Computed values

We ran r2SCAN with HSE06's shift on a-GeTe (atomic ratio Ge:Te = 10:90) (remark: a learned potential made the glass; this method failed a lab check: Tauc gap, between like materials) and found that its calculated Tauc bandgap E<sub>g</sub> is 0.588 eV.